Q: What does HSE06 give for rock-salt CaSe in Fm-3m?
A: The atomic volume is 26.2 Å3/atom.